First-principles data

DFT-r2SCAN run on ordered Hf0.125Ti0.875 (P-6m2) finished: B0 = 115 GPa
r2SCAN+U run on V2TiO4 (Cm) finished: B0 = 185 GPa
DFT-r2SCAN run on divanadium phosphide (Pnma) finished: B0 = 219 GPa
r2SCAN+rVV10 run on PdScAs (Pnma) finished: B0 = 136 GPa
DFT-r2SCAN run on Zr3CsF13 (P-3m1) finished: B0 = 45 GPa
DFT-r2SCAN run on Co2Mg3 (P4_132) finished: B0 = 74 GPa
r2SCAN+rVV10 run on YPdAs (Pnma) finished: B0 = 119 GPa
DFT-PBEsol run on GaFe2TiC2 (P6_3/mmc) finished: B0 = 208 GPa
DFT-r2SCAN run on NbMn6Al6Si8 (I4/mmm) finished: B0 = 185 GPa
DFT-r2SCAN run on Al2Fe10Sm (Immm) finished: B0 = 120 GPa
DFT-r2SCAN run on orthorhombic NbO(PO4) (Pnma) finished: B0 = 150 GPa
r2SCAN+rVV10 run on CaMg3Te4 (R-3m) finished: B0 = 49 GPa